Computed values

Al1 Pt1 (P2_13), freestanding 1.22-nm-thick (100)-oriented thin film, 10 atomic planes, top and bottom Al/Pt-terminated and truncated 0.92 Å above the next Al/Pt plane, ordered N adatoms on the top face at a coverage of 4.2 nm⁻², 300 K, in-plane transport along the better-conducting <100> axis | PBEsol on rescaled r2SCAN geometries (remark: not checked against measurements) | conductance per unit width in the ballistic limit (Fermi energy shifted by -0.2 eV) 3.90 G₀/nm | conductance per unit width in the ballistic limit (Fermi energy shifted by -0.1 eV) 3.52 G₀/nm | conductance per unit width in the ballistic limit (Fermi energy shifted by +0.1 eV) 4.60 G₀/nm | conductance per unit width in the ballistic limit (Fermi energy shifted by +0.2 eV) 5.10 G₀/nm
titanium disilicide (Fddd), freestanding 0.62-nm-thick (010)-oriented thin film, 9-atomic-layer slab, a shortest and c longest, Si termination on both sides, each cut 0.72 Å above the next Ti plane, ordered H overlayer adsorbed on the top side at a coverage of 4.9 atoms nm⁻², T = 300 K, I ∥ [100] | PBEsol on rescaled r2SCAN geometries (remark: not checked against measurements) | Sharvin conductance per unit width 2.72 G₀/nm | ballistic Landauer conductance per cross-sectional area G/A 0.343 ×10¹⁵ S/m² | Sharvin conductance per unit area relative to the bulk value 0.510 | bulk-normalized conductivity (CRTA, same τ as bulk) 0.270 | ballistic conductance normalised by that of the bare film for the same transport direction 0.682
cobalt metal (P6_3/mmc), freestanding 0.79-nm-thick (0001)-oriented thin film, 4 layers of atoms, upper face decorated with ordered chlorine adatoms (9.6 nm⁻²), J ∥ [1-100], T = 300 K | DFT (PBEsol) (remark: not checked against measurements; a lower magnetic state may have been missed; the adsorbed atoms are so close that they probably repel and overlap) | Sharvin conductance per unit width 11.4 G₀/nm | ballistic Landauer conductance per cross-sectional area G/A 1.12 ×10¹⁵ S/m² | Sharvin conductance per unit area relative to the bulk value 1.03 | bulk-normalized conductivity (CRTA, same τ as bulk) 1.06 | majority-spin fraction of the ballistic conductance 47 % | ballistic conductance normalised by that of the bare film for the same transport direction 0.928
osmium (P6_3/mmc), freestanding 0.65-nm-thick (0001)-oriented thin film, 3 layers of atoms, upper face decorated with ordered chlorine adatoms (7.7 nm⁻²), J ∥ [1-100], T = 300 K | PBEsol on rescaled r2SCAN geometries (remark: not checked against measurements; the adsorbed atoms are so close that they probably repel and overlap) | Sharvin conductance per unit width 10.4 G₀/nm | ballistic Landauer conductance per cross-sectional area G/A 1.25 ×10¹⁵ S/m² | Sharvin conductance per unit area relative to the bulk value 1.10 | bulk-normalized conductivity (CRTA, same τ as bulk) 0.908 | ballistic conductance normalised by that of the bare film for the same transport direction 0.848
cobalt monosilicide (P2_13), freestanding 0.62-nm-thick (110)-oriented thin film, Si-terminated 12-layer film, both faces cut 0.58 Å above the next Co/Si layer, one-sided ordered H adsorption of 3.7 atoms/nm² on top, at 300 K, conduction along [1-10] | PBEsol on rescaled r2SCAN geometries (remark: not checked against measurements; functionals differ widely on its moments) | Sharvin conductance per unit width 3.10 G₀/nm | ballistic Landauer conductance per cross-sectional area G/A 0.387 ×10¹⁵ S/m² | Sharvin conductance per unit area relative to the bulk value 5.09 | bulk-normalized conductivity (CRTA, same τ as bulk) 5.26 | majority-spin fraction of the ballistic conductance 62 % | ballistic conductance normalised by that of the bare film for the same transport direction 0.984
gold dialuminide (Fm-3m), freestanding 1.49-nm-thick (110)-oriented thin film, 7-layer slab at 300 K, current in the [001] direction | RPBE on rescaled r2SCAN geometries (remark: not checked against measurements) | conductance per unit width in the ballistic limit (Fermi energy shifted by -0.2 eV) 13.5 G₀/nm | conductance per unit width in the ballistic limit (Fermi energy shifted by -0.1 eV) 12.9 G₀/nm | conductance per unit width in the ballistic limit (Fermi energy shifted by +0.1 eV) 10.9 G₀/nm | conductance per unit width in the ballistic limit (Fermi energy shifted by +0.2 eV) 9.59 G₀/nm
Pt2Al3 (P-3m1), free-standing 0.44 nm thick (10-10) film, 4 atomic layers, both faces Al-terminated, 300 K, current along [1-210] | PBEsol on rescaled r2SCAN geometries (remark: not checked against measurements; very sensitive to the Fermi level) | conductance per unit width in the ballistic limit (Fermi energy shifted by -0.2 eV) 1.71 G₀/nm | conductance per unit width in the ballistic limit (Fermi energy shifted by -0.1 eV) 1.16 G₀/nm | conductance per unit width in the ballistic limit (Fermi energy shifted by +0.1 eV) 4.11 G₀/nm | conductance per unit width in the ballistic limit (Fermi energy shifted by +0.2 eV) 4.24 G₀/nm
hafnium(III) nitride (Fm-3m), freestanding 0.23-nm-thick (100)-oriented thin film, conduction along [011] at 300 K, thickness of 1 atomic plane | PBEsol + non-self-consistent spin-orbit coupling on rescaled r2SCAN geometries (remark: not checked against measurements; functionals differ widely on its moments) | Sharvin conductance per unit width 4.20 G₀/nm | ballistic Landauer conductance per cross-sectional area G/A 1.45 ×10¹⁵ S/m² | Sharvin conductance per unit area relative to the bulk value 1.27 | bulk-normalized conductivity (CRTA, same τ as bulk) 0.668
titanium monoaluminide (P4/mmm), freestanding 1.27-nm-thick (110)-oriented thin film, 9-layer film with Al termination top and bottom, indexed on the four-atom cell, 300 K, I ∥ [001] | PBEsol on rescaled r2SCAN geometries (remark: not checked against measurements; a lower magnetic state may have been missed) | Sharvin conductance per unit width 8.68 G₀/nm | ballistic Landauer conductance per cross-sectional area G/A 0.535 ×10¹⁵ S/m² | Sharvin conductance per unit area relative to the bulk value 0.721 | bulk-normalized conductivity (CRTA, same τ as bulk) 0.582
zirconium disilicide (Cmcm), freestanding 1.1-nm-thick (001)-oriented thin film, 6-layer slab at 300 K, current in the [100] direction | PBEsol on rescaled r2SCAN geometries (remark: not checked against measurements) | Sharvin conductance per unit width 4.83 G₀/nm | ballistic Landauer conductance per cross-sectional area G/A 0.343 ×10¹⁵ S/m² | Sharvin conductance per unit area relative to the bulk value 1.01 | bulk-normalized conductivity (CRTA, same τ as bulk) 0.846
iridium monosilicide (Pnma), freestanding 1.94-nm-thick (100)-oriented thin film, 21 atomic layers thick, terminated on each side by Si 1.00 Å above the next Ir plane before relaxation, current in the [001] direction at 300 K | r2SCAN meta-GGA (remark: not checked against measurements) | conductance per unit width in the ballistic limit (Fermi energy shifted by -0.2 eV) 10.3 G₀/nm | conductance per unit width in the ballistic limit (Fermi energy shifted by -0.1 eV) 9.84 G₀/nm | conductance per unit width in the ballistic limit (Fermi energy shifted by +0.1 eV) 8.83 G₀/nm | conductance per unit width in the ballistic limit (Fermi energy shifted by +0.2 eV) 10.1 G₀/nm
copper dialuminide (I4/mcm), freestanding 1.12-nm-thick (101)-oriented thin film, atomic layers: 18, termination: Al on Cu (both surfaces), as-cut outer layer spacing: 0.34 Å, adsorbate: O (ordered, top surface), coverage: 4.3 atoms/nm², temperature: 300 K, current direction: [010] | r2SCAN meta-GGA (remark: not checked against measurements) | Sharvin conductance per unit width 7.54 G₀/nm | ballistic Landauer conductance per cross-sectional area G/A 0.520 ×10¹⁵ S/m² | Sharvin conductance per unit area relative to the bulk value 0.560 | bulk-normalized conductivity (CRTA, same τ as bulk) 0.298
tantalum(III) nitride (P-6m2), freestanding 1.3-nm-thick (0001)-oriented thin film, 9 atomic planes, Ta termination on each side, ordered H adsorption on the top surface at 6.7 atoms nm⁻², [11-20] transport at 300 K | r2SCAN meta-GGA (remark: not checked against measurements; a slightly lower magnetic state may exist) | conductance per unit width in the ballistic limit (Fermi energy shifted by -0.2 eV) 6.92 G₀/nm | conductance per unit width in the ballistic limit (Fermi energy shifted by -0.1 eV) 5.92 G₀/nm | conductance per unit width in the ballistic limit (Fermi energy shifted by +0.1 eV) 4.15 G₀/nm | conductance per unit width in the ballistic limit (Fermi energy shifted by +0.2 eV) 3.93 G₀/nm
tantalum heminitride (P-3m1), freestanding 1.17-nm-thick (01-11)-oriented thin film, 15 atomic layers thick, terminated on each side by Ta 0.18 Å above the next N plane before relaxation, current in the [11-2-3] direction at 300 K | r2SCAN meta-GGA (remark: not checked against measurements) | conductance per unit width in the ballistic limit (Fermi energy shifted by -0.2 eV) 6.96 G₀/nm | conductance per unit width in the ballistic limit (Fermi energy shifted by -0.1 eV) 7.41 G₀/nm | conductance per unit width in the ballistic limit (Fermi energy shifted by +0.1 eV) 10.1 G₀/nm | conductance per unit width in the ballistic limit (Fermi energy shifted by +0.2 eV) 10.3 G₀/nm
nickel disilicide (Fm-3m), freestanding 0.62-nm-thick (111)-oriented thin film, atomic layers: 6, termination: Si on Ni (both surfaces), as-cut outer layer spacing: 0.78 Å, adsorbate: H (ordered, top surface), coverage: 8 atoms/nm², temperature: 300 K, current direction: [1-21] | PBEsol on rescaled r2SCAN geometries (remark: not checked against measurements) | Sharvin conductance per unit width 4.49 G₀/nm | ballistic Landauer conductance per cross-sectional area G/A 0.559 ×10¹⁵ S/m² | Sharvin conductance per unit area relative to the bulk value 0.919 | bulk-normalized conductivity (CRTA, same τ as bulk) 0.639 | ballistic conductance normalised by that of the bare film for the same transport direction 0.844
tungsten silicide (I4/mmm), freestanding 1.14-nm-thick (110)-oriented thin film, 5 layers of atoms, upper face decorated with ordered oxygen adatoms (5.6 nm⁻²), J ∥ [1-10], T = 300 K | PBEsol + non-self-consistent spin-orbit coupling on rescaled r2SCAN geometries (remark: not checked against measurements) | conductance per unit width in the ballistic limit (Fermi energy shifted by -0.2 eV) 5.64 G₀/nm | conductance per unit width in the ballistic limit (Fermi energy shifted by -0.1 eV) 5.46 G₀/nm | conductance per unit width in the ballistic limit (Fermi energy shifted by +0.1 eV) 4.98 G₀/nm | conductance per unit width in the ballistic limit (Fermi energy shifted by +0.2 eV) 4.67 G₀/nm
copper (Fm-3m), freestanding 1.14-nm-thick (110)-oriented thin film, 9 layers of atoms, upper face decorated with ordered fluorine adatoms (5.5 nm⁻²), J ∥ [1-10], T = 300 K | PBEsol on rescaled r2SCAN geometries (remark: not checked against measurements) | Sharvin conductance per unit width 13.5 G₀/nm | ballistic Landauer conductance per cross-sectional area G/A 0.919 ×10¹⁵ S/m² | Sharvin conductance per unit area relative to the bulk value 0.777 | bulk-normalized conductivity (CRTA, same τ as bulk) 0.596 | ballistic conductance normalised by that of the bare film for the same transport direction 0.778
diplatinum silicide (I4/mmm), freestanding 3.08-nm-thick (001)-oriented thin film, 21-atomic-layer slab, Si termination on both surfaces, 300 K, current ∥ [110] | PBEsol on rescaled r2SCAN geometries (remark: not checked against measurements) | Sharvin conductance per unit width 14.7 G₀/nm | ballistic Landauer conductance per cross-sectional area G/A 0.372 ×10¹⁵ S/m² | Sharvin conductance per unit area relative to the bulk value 0.687 | bulk-normalized conductivity (CRTA, same τ as bulk) 0.521
niobium disilicide (P6_222), freestanding 1.76-nm-thick (0001)-oriented thin film, 8-layer slab at 300 K, current in the [10-10] direction | r2SCAN meta-GGA (remark: not checked against measurements) | Sharvin conductance per unit width 8.84 G₀/nm | ballistic Landauer conductance per cross-sectional area G/A 0.390 ×10¹⁵ S/m² | Sharvin conductance per unit area relative to the bulk value 1.13 | bulk-normalized conductivity (CRTA, same τ as bulk) 0.785
platinum (Fm-3m), freestanding 0.23-nm-thick (111)-oriented thin film, conduction along [1-21] at 300 K, thickness of 1 atomic plane | PBEsol + non-self-consistent spin-orbit coupling (remark: not checked against measurements) | conductance per unit width in the ballistic limit (Fermi energy shifted by -0.1 eV) 4.57 G₀/nm
Al3 Pd2 (P-3m1), freestanding 0.21-nm-thick (11-20)-oriented thin film, conduction along [0001] at 300 K, thickness of 1 atomic plane | PBEsol + non-self-consistent spin-orbit coupling on rescaled r2SCAN geometries (remark: not checked against measurements) | Sharvin conductance per unit width 3.25 G₀/nm | ballistic Landauer conductance per cross-sectional area G/A 1.20 ×10¹⁵ S/m² | Sharvin conductance per unit area relative to the bulk value 2.67 | bulk-normalized conductivity (CRTA, same τ as bulk) 2.47
Al3Hf (I4/mmm), free-standing 2.96 nm thick (101) film, D022 structure, 33 atomic layers, both faces Al-terminated and cut 0.90 Å above the next Al layer, 300 K, current along [010] | RPBE on rescaled r2SCAN geometries (remark: not checked against measurements; partly reconstructed from the ideal cut) | conductance per unit width in the ballistic limit (Fermi energy shifted by -0.2 eV) 18.5 G₀/nm | conductance per unit width in the ballistic limit (Fermi energy shifted by -0.1 eV) 17.3 G₀/nm | conductance per unit width in the ballistic limit (Fermi energy shifted by +0.1 eV) 14.7 G₀/nm | conductance per unit width in the ballistic limit (Fermi energy shifted by +0.2 eV) 13.8 G₀/nm
Al3Ir (P63/mmc), free-standing 0.77 nm thick (0001) film, 6 atomic layers, both faces Al-terminated and cut 1.32 Å above the next Al/Ir layer, 300 K, current along [11-20] | PBEsol on rescaled r2SCAN geometries (remark: not checked against measurements) | Sharvin conductance per unit width 5.48 G₀/nm | ballistic Landauer conductance per cross-sectional area G/A 0.549 ×10¹⁵ S/m² | Sharvin conductance per unit area relative to the bulk value 2.05 | bulk-normalized conductivity (CRTA, same τ as bulk) 2.16 | fraction of the ballistic conductance carried by the more conductive spin channel 50 %
Al1 Os1 (Pm-3m), freestanding 0.64-nm-thick (110)-oriented thin film, 3-layer slab at 300 K, current in the [1-10] direction | r2SCAN meta-GGA (remark: not checked against measurements) | Sharvin conductance per unit width 8.51 G₀/nm | ballistic Landauer conductance per cross-sectional area G/A 1.04 ×10¹⁵ S/m² | Sharvin conductance per unit area relative to the bulk value 0.763 | bulk-normalized conductivity (CRTA, same τ as bulk) 0.567
moly disilicide (I4/mmm), freestanding 1.19-nm-thick (101)-oriented thin film, atomic layers: 12, termination: Si on Mo (both surfaces), as-cut outer layer spacing: 0.99 Å, adsorbate: F (ordered, top surface), coverage: 7.4 atoms/nm², temperature: 300 K, current direction: [1-1-1] | RPBE on rescaled r2SCAN geometries (remark: not checked against measurements) | Sharvin conductance per unit width 3.63 G₀/nm | ballistic Landauer conductance per cross-sectional area G/A 0.235 ×10¹⁵ S/m² | Sharvin conductance per unit area relative to the bulk value 1.62 | bulk-normalized conductivity (CRTA, same τ as bulk) 0.851 | ballistic conductance normalised by that of the bare film for the same transport direction 0.576
Os2Al3 (I4/mmm), free-standing 3.09 nm thick (101) film, 51 atomic layers, both faces Al-terminated and cut 0.59 Å above the next Al layer, 300 K, current along [010] | PBEsol on rescaled r2SCAN geometries (remark: not checked against measurements; functionals differ widely on its moments) | Sharvin conductance per unit width 20.9 G₀/nm | ballistic Landauer conductance per cross-sectional area G/A 0.523 ×10¹⁵ S/m² | Sharvin conductance per unit area relative to the bulk value 0.938 | bulk-normalized conductivity (CRTA, same τ as bulk) 0.732